vacuum-separated ZrO$_2$ (111) slab containing 6 cation planes and constructed from the non-centrosymmetric orthorhombic structure (space group Pca2_1), polar axis c, with 1 × (OH⁻ added on the positive face and H⁺ added on the negative face), doped with 1 Al for Zr and 1 interstitial H per 46 Å² cell, dopants in the outermost cation layer at the polarization's positive face by r2SCAN on r2SCAN+rVV10 geometries (remark: not checked against measurements) → solution energy (corundum and H$_2$O consumed, monoclinic ZrO$_2$ formed) -0.232 eV per Al